DFT results

An O atom (in C6H15O6Si; bonded to 2 O) of the adsorbed product of the step O-Si(OEt)3* + O3 → O-Si(OEt)2(OCHMe-OOOH)* (earlier: Si(OEt)4 binds at O-H and loses OEt as EtOH) on OH-terminated α-cristobalite SiO2(101) bearing 4.9 single Si–OH groups per square nanometer (adsorbed at an areal density of 0.61/nm²) was studied in r2SCAN ΔSCF on r2SCAN+rVV10 geometries (remark: not checked against measurements; the product may have lower forms; less sure, as electrons probably drifted into a level that the hole pulls down), where its O 1s core-level shift relative to O bonded to 2 O in gas-phase O3 equals -6.32 eV and its final-state (screening) contribution to the O 1s core-level binding-energy shift relative to O bonded to 2 O in gaseous O3 equals -2.08 eV. Within PBEsol ΔSCF on HSE06 geometries, an O atom (bonded to 1 H at 0.98 Å and 2 In at 2.11 to 2.20 Å; bonded to the added H; 4.1 Å into the amorphous InGaZnO4 from the interface) at C on O's site with added H (charge +7; 2.8 Å into the amorphous InGaZnO4 from the interface) in a stack of non-crystalline Al2O3 layer over a non-crystalline InGaZnO4 underlayer (remark: atoms' shifts narrowly missed their lab check; one small model of the interface; includes a wider rearrangement of the stack; an unsure alignment; atoms move off their sites) is found to have an O 1s CLS vs. the same atom with the defect absent of 2.34 eV, an O 1s ΔBE, initial-state part (with defect minus without, same atom) of 1.85 eV and a final-state relaxation contribution to the O 1s BE shift vs. the same atom with no defect of 0.49 eV. An O atom (in C5H7O2; bonded to 2 C) of reacted acetylacetone (enol) (split into C5H7O2 (on C) and H (on C)) on bare diamond(100), with symmetric dimers (2×1) (adsorbed at an areal density of 0.99/nm²) was studied in HSE06 ΔSCF on r2SCAN+rVV10 geometries (remark: not checked against measurements; other products may be lower), where its O 1s binding energy shift relative to O bonded to C in gas-phase acetylacetone equals 0.23 eV. B on Mg's site next to Li on Mg's site in MgO (Fm-3m) (charge 0, atom: O with 1 B at 1.40 Å, 4 Mg at 2.17 to 2.47 Å and 1 Li at 2.23 Å, 1.4 Å from the defect) was studied in r2SCAN ΔSCF (remark: such values missed their lab check), where its E_B(O 1s) − E_B(O 1s, perfect crystal) equals 1.67 eV, its initial-state contribution to the O 1s core-level shift relative to the perfect crystal equals 1.50 eV and its final-state contribution to the O 1s core-level shift relative to the perfect crystal equals 0.17 eV. Within HSE06 ΔSCF on r2SCAN+rVV10 geometries, a surface O atom (bonded to H and 3 La; 0.5 Å above the adsorbate-free surface's top heavy atom) beside reacted H2S (split into SH (on La) and H (on O)) on pristine hexagonal La2O3(0001) (adsorbed at an areal density of 0.83/nm²) (remark: its lab check passed, but had no case like this; the substrate's O line converged slowly; other products may be lower; a little less sure, as it converged slowly) is found to have an O 1s BE shift from the substrate signal of 2.98 eV. An O atom (bonded to C; accepting an H bond from O) of intact adsorbed CO2 on surface-hydroxylated m-HfO2(001) (7.6 OH_br/nm²) (adsorbed at an areal density of 0.95/nm²) was studied in HSE06 ΔSCF on r2SCAN+rVV10 geometries (remark: not checked against measurements; a bond of the surface opens), where its O 1s BE shift (reference: O attached to C in CO2 vapor) equals -5.14 eV. An O atom (bonded to 1 Sn at 2.07 Å and 3 In at 2.11 to 2.35 Å; bonded to the added Sn; 3.3 Å into the amorphous InGaZnO4 from the interface) at Sn on Ga's site (charge +1; 3.3 Å into the amorphous InGaZnO4 from the interface) in a stack of non-crystalline HfO2 layer over a non-crystalline InGaZnO4 underlayer was studied in HSE06 ΔSCF (remark: atoms' shifts narrowly missed their lab check; one small model of the interface; includes a wider rearrangement of the stack), where its O 1s binding energy shift relative to the average inside the defect-free amorphous InGaZnO4 equals 0.40 eV. An O atom (bonded to 2 Hf at 2.12 to 2.23 Å and 2 Zr at 2.20 to 2.33 Å; 3.2 Å from the defect's centre; 4.0 Å into the orthorhombic Hf0.5Zr0.5O2 from the electrode's outer plane that the polarization points towards) at interstitial O (1.9 Å into the orthorhombic Hf0.5Zr0.5O2 from the electrode's outer plane that the polarization points towards) in a stack of W(001)/orthorhombic Hf0.5Zr0.5O2/W(001) stack with 6.0 extra O atoms per nm² was studied in PBEsol ΔSCF on r2SCAN geometries (remark: atoms' shifts narrowly missed their lab check; one small model of the interface; the stack has a lower, rebuilt form; includes a wider rearrangement of the stack; the shift's zero is unsure by a few tenths of an eV), where its chemical shift of the O 1s line relative to its mean in defect-free orthorhombic Hf0.5Zr0.5O2 3 to 5.5 Å from the metal equals -0.06 eV, its initial-state part of the O 1s shift (relative to the mean line 3 to 5.5 Å from the metal in the orthorhombic Hf0.5Zr0.5O2 without the defect) equals -0.01 eV and its final-state (screening) part of the O 1s shift (relative to the mean line 3 to 5.5 Å from the metal in the orthorhombic Hf0.5Zr0.5O2 without the defect) equals -0.05 eV. Within HSE06 ΔSCF on r2SCAN geometries, an O atom (neighbours Ga at 2.02 Å (which has 4 O), In at 2.10 Å (5 O), Ga at 2.20 Å (5 O), In at 2.23 Å (5 O); 2.4 Å from the defect) at an O vacancy (charge 0; the missing O was bonded to 3 In and 1 Ga; nearest metals Ga at 1.8 Å, In at 2.0 Å, In at 2.0 Å, In at 2.8 Å and In at 3.6 Å) in amorphous indium-gallium oxide (1:2 In:Ga) (remark: not checked against measurements; a learned potential made the glass) is found to have a core-electron binding energy shift ΔCEBE of O 1s from the O mean in the defect-free film of 0.23 eV. Within PBEsol ΔSCF on r2SCAN+rVV10 geometries, an O atom (in OH; bonded to H, and to 3 W of the surface) of the adsorbed product of the step H2O → OH* + H* (H2O dissociates at a bond to H) on adsorbate-free W (110) facet (adsorbed at an areal density of 0.88/nm²) (remark: not checked against measurements; the product may have lower forms) is found to have an O 1s BE shift from O with 2 bonded H neighbors in H2O vapor (WF of the adsorbate-free surface added) of -2.19 eV. An O atom (of a hydroxyl; neighbours In at 2.11 Å (which has 6 O), In at 2.29 Å (6 O), In at 2.38 Å (6 O); H at 0.980 Å; 0.98 Å from the defect) at interstitial H (charge +1; as a hydroxyl; nearest metals In at 2.4 Å, In at 2.6 Å, In at 2.7 Å, Ga at 2.8 Å and Ga at 2.8 Å) in amorphous In-Ga-Zn oxide (In:Ga:Zn = 4:1:1) was studied in HSE06 ΔSCF on r2SCAN geometries (remark: a learned potential made the glass; includes a lasting rearrangement of the glass; without the cell's charged background, about 0.2 eV higher per unit of positive charge), where its core-electron binding energy shift ΔCEBE of O 1s from the O mean in the defect-free film equals 1.15 eV. Within r2SCAN ΔSCF, an O atom (of a hydroxyl; neighbours Zn at 2.14 Å (which has 4 O), In at 2.22 Å (6 O), Zn at 2.23 Å (5 O); H at 0.965 Å; 0.97 Å from the defect) at interstitial H (charge -1; as a hydroxyl; nearest metals Ga at 2.6 Å, In at 2.7 Å, In at 2.7 Å, Zn at 2.8 Å and Zn at 2.8 Å) in amorphous In-Ga-Zn oxide (In:Ga:Zn = 3:1:2) (remark: a learned potential made the glass; metals trap two of the electrons, and in HSE06 such forms are almost never as stable as charge +1; includes a lasting rearrangement of the glass; without the cell's charged background, about 0.2 eV higher per unit of positive charge) is found to have a core-electron binding energy shift ΔCEBE of O 1s from the O mean in the defect-free film of 1.24 eV. Within HSE06 ΔSCF, an O atom (bonded to 2 Si at 1.64 Å with an angle of 149°; 1.6 Å from the defect's centre; at the Si/SiO2 interface at the channel's lower face) at a Si dangling bond (backed by two Si and one O) (charge 0; spin moment 1 μB; 0.5 Å into the Si from the Si/SiO2 interface at the channel's lower face) in a stack of Hf0.5Zr0.5O2/SiO2 on Si(001) (remark: atoms' shifts narrowly missed their lab check; one small model of the interface; the mean of any spin-split line) is found to have an O 1s CLS vs. the same atom with the defect absent of -0.08 eV. Within HSE06 ΔSCF on r2SCAN geometries, an O atom (neighbours Ga at 1.91 Å (which has 4 O), Zn at 1.96 Å (3 O), Zn at 2.07 Å (4 O), Zn at 2.14 Å (4 O); 3.06 Å from the defect) at an O vacancy with one H 2.2 Å away (charge -1; as H on metal; the missing O was bonded to 1 Ga and 3 Zn; the metals nearest to the vacant site are Ga at 1.5 Å, Zn at 1.7 Å, Zn at 1.8 Å, Zn at 2.0 Å and Ga at 3.3 Å) in amorphous gallium-zinc oxide (1:1 Ga:Zn) (remark: not checked against measurements; a learned potential made the glass; metals trap two of the electrons; without the cell's charged background, about 0.2 eV higher per unit of positive charge) is found to have a core-electron binding energy shift ΔCEBE of O 1s from the O mean in the defect-free film of 0.34 eV. An O atom (neighbours Ga at 1.81 Å (which has 4 O), Ga at 1.91 Å (4 O), Ga at 2.01 Å (6 O); 3.63 Å from the defect) at an O vacancy (charge 0; the missing O was bonded to 3 Ga; nearest metals Ga at 1.4 Å, Ga at 1.8 Å, Ga at 2.2 Å, Ga at 3.4 Å and Ga at 3.4 Å) in amorphous indium-gallium oxide (1:5 In:Ga) was studied in LAK ΔSCF on r2SCAN geometries (remark: not checked against measurements; a learned potential made the glass), where its core-electron binding energy shift ΔCEBE of O 1s from the O mean in the defect-free film equals 0.16 eV. Within LAK ΔSCF on r2SCAN geometries, the O atom (of those within 4 Å) whose 1s level changes most at an O vacancy holding one H (charge +1) in amorphous 2:1:3 indium-gallium-zinc oxide (remark: not checked against measurements; a learned potential made the glass; without the cell's charged background, about 0.2 eV higher per unit of positive charge; some sites include a lasting rearrangement of the glass) is found to have a ΔE_B(O 1s) relative to the O average in the defect-free film (mean of 21 sites) of 0.10 eV, an O 1s core-level shift (CLS) from the mean O 1s BE of the defect-free film, minimum across 21 sites of -0.77 eV and a maximum ΔE_B(O 1s) over 21 sites, referenced to the mean for O in the defect-free film of 0.75 eV. Within PBEsol ΔSCF on r2SCAN geometries, Hf on Zr's site next to Sc on Zr's site in monoclinic ZrO2 (P21/c) (charge -1, atom: O with 2 Zr at 2.13 to 2.24 Å, 1 Hf at 2.20 Å and 1 Sc at 2.21 Å, 2.2 Å from the defect) (remark: such values missed their lab check) is found to have an O 1s BE shift referenced to the same crystallographic site in the pristine host of -0.37 eV and an O 1s core-level binding energy shift relative to the average over O sites in the perfect crystal of -0.15 eV. An O atom (bonded to 2 Hf at 2.08 Å and 2 Mo at 2.27 to 2.41 Å; 2.4 Å from the defect's centre; 1.9 Å into the monoclinic HfO2(010) from the electrode's outer plane) at an O vacancy (4.3 Å into the monoclinic HfO2(010) from the electrode's outer plane) in a stack of Mo(110)/m-HfO2(010)/Mo(110) (+5.6 O/nm²) was studied in r2SCAN ΔSCF (remark: atoms' shifts narrowly missed their lab check; one small model of the interface; a lower structure may be missing), where its O 1s CLS vs. the same atom with the defect absent equals -0.02 eV. An O atom (neighbours Ga at 1.91 Å (which has 4 O), Ga at 1.95 Å (4 O), Ga at 2.05 Å (5 O), Ga at 2.23 Å (5 O); 2.84 Å from the defect) at an O vacancy with one H 2.1 Å away (charge -1; as H on metal; the missing O was bonded to 3 Ga; the metals nearest to the vacant site are Ga at 1.7 Å, In at 1.7 Å, Ga at 2.7 Å, Ga at 3.3 Å and Ga at 3.4 Å) in amorphous In-Ga oxide (In:Ga = 1:1) was studied in LAK ΔSCF on r2SCAN geometries (remark: not checked against measurements; a learned potential made the glass; metals trap two of the electrons, and in HSE06 such forms are almost never as stable as charge +1; includes a lasting rearrangement of the glass; without the cell's charged background, about 0.2 eV higher per unit of positive charge), where its core-electron binding energy shift ΔCEBE of O 1s from the O mean in the defect-free film equals 1.27 eV. Within PBEsol ΔSCF on HSE06 geometries, an O atom (bonded to 2 Si at 1.72 to 1.73 Å and 1 In at 2.19 Å; 4.6 Å from the defect's centre; 0.3 Å into the amorphous SiO2 from the interface) at an O vacancy (charge +2; 2.9 Å into the amorphous SiO2 from the interface) in a stack of model 2 of the amorphous SiO2/amorphous InGaZnO4 heterostructure (remark: atoms' shifts narrowly missed their lab check; one small model of the interface; includes a wider rearrangement of the stack; atoms move off their sites; includes this model's interface dipole; not converged with the cell's size) is found to have an O 1s binding energy shift relative to the average inside the defect-free amorphous InGaZnO4 of 3.16 eV and an initial-state O 1s CLS vs. the mean line of the defect-free a-InGaZnO4 interior of 2.21 eV. Within PBEsol ΔSCF on r2SCAN+rVV10 geometries, an O atom (bonded to Si of the surface; accepting 2 H bonds from N) of reacted O2 (split into O (on Si) and H2NO (with NH2 from the slab, with no bond to the surface)) on β-Si3N4(10-10) with 4.5 NH2 and 4.5 NH per nm² (coverage 0.76 per nm²) (remark: not checked against measurements; other products may be lower; less sure, as electrons probably drifted into a level that the hole pulls down) is found to have an E_B(O 1s) − E_B(O 1s of O bonded to 2 H in gas-phase H2O) of -6.13 eV. An O atom (neighbours Ga at 1.89 Å (which has 4 O), Ga at 1.93 Å (3 O), Zn at 2.02 Å (5 O), In at 2.35 Å (5 O); 2.51 Å from the defect) at an O vacancy holding one H (charge +1; as H on metal; the missing O was bonded to 2 In, 1 Ga and 1 Zn; nearest metals Ga at 1.9 Å, Zn at 2.1 Å, In at 2.3 Å, In at 2.7 Å and In at 3.2 Å) in amorphous 3:2:1 indium-gallium-zinc oxide was studied in r2SCAN ΔSCF (remark: not checked against measurements; a learned potential made the glass; without the cell's charged background, about 0.2 eV higher per unit of positive charge), where its core-electron binding energy shift ΔCEBE of O 1s from the O mean in the defect-free film equals 0.44 eV. An O atom (bonded to 3 Ga at 1.86 to 1.96 Å; 3.0 Å from the defect's centre; 3.1 Å into the β-Ga2O3 from the interface) at an O vacancy (charge 0; 3.1 Å into the β-Ga2O3 from the interface) in a stack of a-Al2O3 on (-201)-oriented β-Ga2O3 was studied in HSE06 ΔSCF (remark: atoms' shifts narrowly missed their lab check; one small model of the interface; the glass has partly ordered), where its O 1s CLS vs. the same atom with the defect absent equals -0.03 eV. Within r2SCAN ΔSCF, a hydroxyl's O at interstitial H (charge -1; with two electrons trapped on metals) in amorphous In-Ga-Zn oxide (In:Ga:Zn = 5:1:6) (remark: a learned potential made the glass; without the cell's charged background, about 0.2 eV higher per unit of positive charge; most sites may ionize in a larger cell; some sites aren't minima in HSE06; most sites include a lasting rearrangement of the glass; most sites are probably less stable than at charge +1) is found to have a ΔE_B(O 1s) relative to the O average in the defect-free film (mean of 31 sites) of 1.09 eV, an O 1s core-level shift (CLS) from the mean O 1s BE of the defect-free film, minimum across 31 sites of 0.04 eV, a maximum ΔE_B(O 1s) over 31 sites, referenced to the mean for O in the defect-free film of 2.41 eV, an O 1s core-level shift (CLS) from the mean O 1s binding energy of the defect-free film, averaged over the 6 sites with 2 In and 1 Zn nearest neighbours of 1.27 eV, an O 1s XPS binding-energy shift from the element's average in the defect-free film (mean over the 4 sites with a bonding environment of 1 In, 1 Ga and 1 Zn) of 1.46 eV and an O 1s core-level shift (CLS) from the mean O 1s binding energy of the defect-free film, averaged over the 8 sites with 1 In and 1 Zn nearest neighbours of 0.61 eV. Within HSE06 ΔSCF on r2SCAN+rVV10 geometries, an O atom (in HO3; bonded to H and O) of reacted O3 (turned into HO3 (with H from the slab, on Ge)) on Ge(100)-(2×1):H with H–Ge–Ge–H dimers (adsorbed at an areal density of 0.78/nm²) (remark: not checked against measurements; other products may be lower; less sure, as electrons probably drifted into a level that the hole pulls down) is found to have a ΔBE(O 1s) vs. O bonded to O in O3(g) of -3.99 eV. Within r2SCAN ΔSCF on HSE06 geometries, an O atom (bonded to 1 P at 1.59 Å and 1 Si at 1.60 Å with an angle of 159°; bonded to the added P; 3.9 Å into the amorphous SiO2 from the interface) at a Si dangling bond (backed by three O) with P in place of the Si (charge 0; 4.3 Å into the amorphous SiO2 from the interface) in a stack of SiO2/Si0.75Ge0.25(110) strained to Si (remark: atoms' shifts narrowly missed their lab check; one small model of the interface) is found to have an O 1s CLS vs. the same atom with the defect absent of 0.01 eV. An O atom (bonded to 1 Ga at 1.86 Å, 1 Hf at 2.08 Å and 1 In at 2.12 Å; 2.1 Å from the defect's centre; 1.8 Å into the amorphous InGa3Zn2O8 from the interface) at a Ga vacancy with added 3 H (charge +3; spin moment 1 μB; 2.4 Å into the amorphous InGa3Zn2O8 from the interface) in a stack of non-crystalline HfO2 layer over a non-crystalline InGa3Zn2O8 underlayer was studied in PBEsol ΔSCF on HSE06 geometries (remark: atoms' shifts narrowly missed their lab check; one small model of the interface; the mean of any spin-split line; includes a wider rearrangement of the stack; an unsure alignment; atoms move off their sites), where its O 1s CLS vs. the same atom with the defect absent equals 0.64 eV. Within LAK ΔSCF on r2SCAN geometries, an O atom (neighbours Ga at 1.80 Å (which has 4 O), Ga at 1.85 Å (3 O), Zn at 1.91 Å (4 O); 2.83 Å from the defect) at an O vacancy holding two H (charge 0; as two H on metals; the missing O was bonded to 3 Ga; nearest metals Ga at 1.8 Å, Ga at 2.1 Å, Ga at 2.2 Å, Zn at 3.4 Å and Ga at 3.5 Å) in amorphous gallium-zinc oxide (2:1 Ga:Zn) (remark: not checked against measurements; a learned potential made the glass) is found to have a core-electron binding energy shift ΔCEBE of O 1s from the O mean in the defect-free film of -0.43 eV. An O atom (in C3H8AlO2; bonded to H and Al) of the adsorbed product of the step O-AlMe(OiPr)* + H2O → O-Al(OH)(OiPr)* + CH4 (earlier: AlMe2(OiPr) monomer binds at O-H and loses Me as CH4) on a-Ta2O5 (4.7 OH/nm²) (adsorbed at an areal density of 0.79/nm²) was studied in HSE06 ΔSCF on r2SCAN+rVV10 geometries (remark: not checked against measurements; one small patch, and a learned potential made the glass; the surface is metastable, as it has a lower form; the product may have lower forms), where its E_B(O 1s) − E_B(O 1s of O bonded to 2 H in gas-phase H2O) equals -4.05 eV. An O atom (in CO; bonded to C; O-C 1.15 Å) of reacted Cr(CO)6 (split into C4CrO4 (on Rh) and 2 × CO (on Rh)) on adsorbate-free Rh (111) facet (adsorbed at an areal density of 1.01/nm²) was studied in r2SCAN ΔSCF on r2SCAN+rVV10 geometries (remark: not checked against measurements; other products may be lower), where its O 1s binding energy shift relative to O bonded to C in gas-phase Cr(CO)6 (work function of the adsorbate-free surface added) equals -2.77 eV, its O 1s BE shift, initial-state part (adsorbate-free surface WF added, reference: O bonded to C in gas-phase Cr(CO)6) equals -0.42 eV and its electronic relaxation part of the work-function-corrected oxygen 1s XPS shift vs. O attached to C in Cr(CO)6 vapour (Φ of the adsorbate-free surface added) equals -2.35 eV. Within r2SCAN ΔSCF, an O atom (neighbours Ga at 1.90 Å (which has 4 O), In at 2.15 Å (5 O), In at 2.17 Å (5 O)) in amorphous 10:1:1 indium-gallium-zinc oxide (quenched structure 7, no defects) (remark: not checked against measurements; a learned potential made the glass) is found to have a core-electron binding energy shift ΔCEBE of O 1s from the O mean in the defect-free film of 0.19 eV. Within PBEsol ΔSCF on r2SCAN geometries, an O atom (bonded to 1 Si at 1.64 Å and 2 Hf at 2.08 to 2.20 Å; bonded to the added Si; 4.3 Å into the amorphous HfO2 from the electrode's outer plane) at Si on Hf's site (3.0 Å into the amorphous HfO2 from the electrode's outer plane) in a stack of sandwich of non-crystalline HfO2 between TaN(001) slabs (oxygen content raised by 4.8 atoms per nm²) (remark: atoms' shifts narrowly missed their lab check; one small model of the interface; the stack has a lower, rebuilt form; includes a wider rearrangement of the stack; the shift's zero is unsure by a few tenths of an eV) is found to have an O 1s BE shift (reference: mean peak position in defect-free amorphous HfO2, 3–5.5 Å from the metal) of 0.74 eV, an O 1s binding-energy shift excluding final-state screening, referenced to the average 3 to 5.5 Å from the metal in amorphous HfO2 without the defect of 0.14 eV and a final-state term of ΔE_B(O 1s) relative to the mean E_B at 3–5.5 Å from the metal in defect-free amorphous HfO2 of 0.60 eV.